Simulation summary

Task: estimate the r2SCAN result for the (10-12) face of Ca2NI (P6_3/mmc) (terminated by half a plane of Ca over CaI).
Answer: specific surface energy 0.50 J/m²

Task: estimate the r2SCAN with HSE06 band edges result for Mg_Al in Al2GeSe (I-42d) (optimal growth conditions for forming the defect).
Answer: midgap formation energy 1.28 eV

Task: estimate the r2SCAN result for the (100) face of ZnGaAlO4 (Imma) (terminated by half a plane of O over half a plane of Al, half a plane of O and ZnGaO2, from the bulk band edges).
Answer: ionization energy 7.73 eV

Q: What does r2SCAN+rVV10 give for the (10-11) surface of Eu2PI (R-3m) (ending in Eu over P)?
A: The work function Φ is 2.56 eV.

Task: estimate the r2SCAN result for the V_O–B_Be pair in wurtzite beryllium oxide (remark: B_Be–v_O(-3) can rearrange into a lower defect; B_Be–v_O can rearrange into a lower defect).
Answer: E_bind for B_Be⁻³ + V_O⁰ -> (B_Be–V_O)⁻³ (positive if bound) 2.34 eV

Q: What does HSE06 give for S on Si's site next to Te on Si's site in diamond cubic Si (Fd-3m)?
A: The net spin moment at charge +2 is 0 Bohr magnetons, the net spin moment at charge +1 is 1 Bohr magnetons and the net spin moment at charge 0 is 0 Bohr magnetons.

Q: What does r2SCAN give for the (0001) surface of Sc6IrO12 (R-3) (ending in 3 O over 3 O and 3 Sc)?
A: The specific surface energy is 0.92 J/m².

Q: What does r2SCAN with HSE06 band edges give for V_B in Ag2B2SeS3 (C2) (optimal growth conditions for forming the defect)?
A: The formation energy at the VBM for charge state +1 is 0.78 eV, the formation energy at the VBM for charge state -1 is 1.94 eV and the formation energy at the VBM for charge state -3 is 4.19 eV.

Task: estimate the r2SCAN+U result for the (010) face of BaVOF4 (Fdd2) (terminated by F over OF).
Answer: offset of occupied surface levels above the VB edge 0.13 eV and isotropic part of the surface stress tensor (positive for tension) 0.5 N/m

Task: estimate the r2SCAN+rVV10 with HSE06 band edges result for N_Se in ordered Mg0.75Hg0.25Se (P-43m) (remark: further charges may be stable).
Answer: E(+3/+1) - E_VBM 0.27 eV, E_CBM - E(+3/+1) 2.06 eV, E(+1/0) - E_VBM 0.49 eV, E_CBM - E(+1/0) 1.84 eV, E(0/-1) - E_VBM 0.53 eV and E_CBM - E(0/-1) 1.80 eV

Task: estimate the r2SCAN result for the Ta_Hf–Sc_Hf pair in ordered Hf0.5Zr0.5O2 (Pc) (compositionally ordered alloy) (remark: some electrons of Sc_Hf–Ta_Hf(-4) may be the host's own; some electrons of Sc_Hf–Ta_Hf(-5) may be the host's own).
Answer: E(-4/-5) - E_VBM 4.74 eV

Task: estimate the r2SCAN+rVV10 result for the (100) face of Sr3P4 (Fdd2) (terminated by P over P and 3 Sr).
Answer: offset of occupied surface levels above the VB edge 0.45 eV and isotropic part of the surface stress tensor (positive for tension) -0.9 N/m